Task: estimate the DFT-r2SCAN result for YMgHg2 [Fm-3m, #225].
Answer: magnetic moment 0.0 μB/atom

Task: estimate the r2SCAN+rVV10 result for KSrPS4 [Pnma, #62].
Answer: magnetic moment 0.0 μB/atom

Task: estimate the DFT-r2SCAN result for Ba5In5Bi [P-6m2, #187].
Answer: density 6.06 g/cm³, energy above competing phases 36 meV/atom, cohesive energy 2.94 eV/atom and states at Fermi level 0.23 per eV per atom

Task: estimate the DFT-r2SCAN result for Hf2GaSbPo2 [P-4m2].
Answer: formation energy -0.5 eV/atom

Task: estimate the r2SCAN, of the electrons alone, at long wavelengths result for phenakite-type Li2BeF4.
Answer: birefringence 0.005 and refractive index 1.333
When it is measured, the size of the birefringence is 0.006 (rhombohedral) and the refractive index is 1.3 (rhombohedral).

Task: estimate the DFT-r2SCAN result for Na2GaAlSi2O8 [P21].
Answer: density 3.01 g/cm³, energy above competing phases 8 meV/atom and cohesive energy 5.65 eV/atom

Q: What does DFT-r2SCAN give for Mo3SiP5 [P31m, #157]?
A: The density is 5.35 g/cm³, the energy above competing phases is 127 meV/atom, the cohesive energy is 4.69 eV/atom and the states at Fermi level is 0.29 per eV per atom.

Task: estimate the r2SCAN+rVV10 result for GeTeSe [I212121].
Answer: density 5.03 g/cm³, energy above competing phases 12 meV/atom and cohesive energy 3.24 eV/atom
Experimentally, GeTeSe (α) has a density of 5.6 g/cm³.

Task: estimate the DFT-r2SCAN result for Ra2LaI2Br5 [P2_1/m, #11].
Answer: electronic permittivity 3.90

Task: estimate the self-consistent phonons (a learned potential corrected by r2SCAN, on DFT's structure as the potential relaxed it when warm) result for AgAuO2 [P2_1/c, #14] (temperature: 300).
Answer: lowest static frequency in the superlattice at 300 K by SCPH in a potential corrected to r2SCAN 26 cm⁻¹, static frequency of the softest mode that doubles the cell at 300 K by SCPH in a potential corrected to r2SCAN 27 cm⁻¹, static frequency of the lowest optical mode at Γ at 300 K by SCPH in a potential corrected to r2SCAN 41 cm⁻¹, static frequency of the lowest optical mode at Γ, if it's polar, at 300 K by SCPH in a potential corrected to r2SCAN 41 cm⁻¹, anharmonicity σ at 300 K by SCPH in a potential corrected to r2SCAN 0.21 and volume at 300 K by SCPH in a potential corrected to r2SCAN 14.59 Å³ per atom

Q: What does a learned potential, harmonic, on a structure that the potential relaxed and DFT didn't give for Sc3Mg3RhPd2 [P-62m]?
A: The lowest optical phonon at Γ (negative if imaginary) by a learned potential is 88 cm⁻¹, the highest phonon at Γ without the LO shift by a learned potential is 329 cm⁻¹, the lowest phonon among the waves that double the cell (negative if imaginary) by a learned potential is 25 cm⁻¹, the most imaginary phonon (negative, or 0 if there is none) by a learned potential is 0 cm⁻¹, the top of the phonon spectrum by a learned potential is 329 cm⁻¹ and the mean phonon frequency by a learned potential is 171 cm⁻¹.

Q: What does r2SCAN, of the electrons alone, at long wavelengths give for KNO3 [Pmmn, #59]?
A: The refractive index is 1.522 and the birefringence is 0.215.
In experiments on KNO3 (Pnma), the refractive index is 1.335 (at 589 nm, lower of two listed indices). In experiments on KNO3 (niter, Pnma), the size of the birefringence is 0.172 (single crystal, at 589 nm).

Q: What does r2SCAN+rVV10 give for SiAsH [P2_1/m, #11]?
A: The formation energy is 0.0 eV/atom.

Q: What does DFT-r2SCAN give for K2LiAsF6 [Fm-3m, #225]?
A: The magnetic moment is 0.0 μB/atom.

Q: What does DFT-r2SCAN give for Li3AuS2 [Ibam, #72]?
A: The density is 4.56 g/cm³, the energy above competing phases is -6 meV/atom and the cohesive energy is 3.52 eV/atom.

Q: What does DFT-r2SCAN give for klockmannite CuSe [P6_3/mmc, #194]?
A: The width of the clear window above the lowest plasmon is 0.00 eV, the width of the hyperbolic range of photon energy is 0.26 eV, the chroma C* is 21, the lightness L* is 63, the redness a* is -13 and the yellowness b* is 16.

Task: estimate the DFT-r2SCAN result for ThIr2B2C [I4/mmm, #139].
Answer: magnetic moment 0.0 μB/atom

Q: What does r2SCAN+rVV10 give for MoTeO5 [C2, #5]?
A: The density is 5.46 g/cm³, the energy above competing phases is 22 meV/atom and the cohesive energy is 4.91 eV/atom.

Task: estimate the r2SCAN+D4 result for ZrMoO2Cl4 [C2/m, #12].
Answer: largest atomic moment 1.03 μB, magnetisation 0.00 T, size of the spin polarisation at Fermi level 0.0 % and lead of parallel spins over the best other order -5 meV per magnetic atom

Q: What does DFT-r2SCAN give for SrRh6Bi4 [P-6m2, #187]?
A: The magnetic moment is 0.0 μB/atom.

Task: estimate the r2SCAN+rVV10 result for PbCuSF [P4/nmm, #129].
Answer: change of the mean refractive index with pressure -2.02 10⁻³ per GPa, largest stress-optic coefficient 28.3 per TPa, largest acousto-optic figure of merit for longitudinal sound 15.13 10⁻¹⁵ s³/kg and largest Brillouin figure n⁷p²/ρv 290.1 10⁻⁹ m² s/kg

Task: estimate the DFT-r2SCAN result for MgAsS3 [C2/m, #12].
Answer: magnetic moment 0.0 μB/atom

Task: estimate the DFT-r2SCAN result for GdF3 [P6_3/mmc, #194].
Answer: calculated band gap 5.8 eV
Experimentally, GdF3 (Pnma) has a band gap of 11.0 eV (film).

Q: What does r2SCAN+rVV10, for the best-conducting or the mean polarisation give for Cu3Te2Se [Pmmn, #59]?
A: The energy of the lowest plasmon for the best-conducting or the mean polarisation is 2.48 eV.